First-principles data

optB86b-vdW gives As2SeS2 (space group R-3m) a mass per unit volume of 4.55 g cm⁻³ and a decomposition energy ΔEd (compound minus competing phases) of 53 meV per atom.

B3LYP predicts that Si16SeS31 (space group C2) has a V/N of 24.1 A^3/atom.

r2SCAN+U gives inverse spinel Fe2NiO4 (space group Imma) a calculated electronic band gap of 1.70 eV.

r2SCAN+U predicts that Ti5Fe7O18 (space group P1) has a calculated electronic band gap of 0.92 eV.

r2SCAN+rVV10 predicts that AuSbS (space group Pnma) has a net magnetization of 0.00 μB per atom.

G₀W₀@r2SCAN, before the exciton gives corundum (Al2O3) a calculated QP gap Eg (G₀W₀, no e–h interaction) of 9.64 eV.

r²SCAN gives Ni5ZrB2 (space group C2/m) a net magnetization of 0.00 μB per atom.

r2SCAN (on a learned potential's structures, which DFT didn't relax again where its forces were small, with any size correction from that potential's own relaxations) predicts that V2Ca2O7 (space group P-1) has a lowest energy barrier for long-range migration of interstitial Cu of 0.897 eV.

r²SCAN predicts that AlAg2Pd2 (space group I4/mmm) has a V/N of 15.5 A^3/atom.

r²SCAN predicts that a Mo5W5Ta2(001) slab (space group C2/m) (remark: on the TaWMo side of (001), O next to Mo and Ta, H to Mo) has an energy barrier for H2O dissociation from the molecularly adsorbed state (r²SCAN) of 0.43 eV and a r2SCAN transition-state energy for H2O dissociation of -0.37 eV.

the study of doping limits (r2SCAN, against HSE06's band edges) gives TiSi2O6 (space group C2/c) an E_CBM − E_pin for n-type doping of -1.03 eV and a Fermi-level limit for hole doping, measured upward from the top of the valence band of 1.39 eV.

r2SCAN+rVV10 gives Al2BaSb2O7 (space group R32) an incompressibility of 64 GPa.